HSE06 hybrid DFT gives Hf2CB in I41/amd a theoretical energy gap of 0.0 eV.

DFT (PBEsol) predicts that LaPdNiZn in R3m has a N(E) within ~0.2 eV of EF of 0.489 states/eV per atom and an average Fermi velocity of 4.399 10⁵ m/s.

AM05 gives zinc-blende copper(I) bromide (at 1 GPa) a theoretical energy gap of 0.5 eV. Measurements on CuBr (cubic, F-43m) at ambient pressure find a band gap of 2.94 eV (300 K, direct).

HISS predicts that Sn7Se5Te2 in R-3m (+2.25% shear strain between [11-20] and [0001]) has a theoretical energy gap of 0.0 eV.

HISS predicts that ScHfMo4 in F-43m (at 5 GPa) has a N(E) within ~0.2 eV of EF of 0.564 states/eV per atom.

MACE-MPA-0 (machine-learned potential) predicts that SrCu4P2 in R-3m has a lowest q = 0 optical phonon frequency ν_opt (minus sign if imaginary) of 80.22 cm^-1.

AM05 gives TiTaCoAl5 in P4/mmm (remark: not the ground state) a V/N of 15 Å³/atom.

r2SCAN+D3(BJ)-ATM+SOC gives Hf3Nb5Ru4 in I4/mmm (+2% uniaxial strain along [001]) a N(E) within ~0.4 eV of EF of 0.688 states/eV per atom and a stress along the uniaxial loading direction (positive for tension) of 2.318 GPa.

PET-OMAD-S (machine-learned potential) gives SrAu2Ga in R-3m a lowest q = 0 optical phonon frequency ν_opt (minus sign if imaginary) of 73.98 cm^-1.

DFT (PBEsol) predicts that SrCa3Te2S2 in Cmmm (+1.5% biaxial strain in the (001) plane, other dimensions held) has a lowest q = 0 optical phonon frequency ν_opt (minus sign if imaginary) of -54.35 cm^-1, an average ε∞ of 5.879 and a polarization-averaged long-wavelength refractive index of 2.425.

GW (G0W0 from r2SCAN) predicts that stannite copper cadmium germanium selenide (-3.6% biaxial strain in the (001) plane) has a theoretical energy gap of 0.4 eV. Experimentally, unstrained Cu2CdGeSe4 (α, stannite type, I-42m) has a band gap of 1.29 eV.

SCAN gives TaMnFeSn in F-43m an electron effective mass of 4.98 m₀.